When MgNNi2Rh (space group No. 123) is calculated with DFT-r2SCAN, the ratio of absorption cross-section to particle volume for a small sphere suspended in water at wavelengths of 400 to 700 nm is 21 μm²/μm³ and the ratio of absorption cross-section to particle volume for a small sphere suspended in water at wavelengths of 700 to 1350 nm is 8.1 μm²/μm³.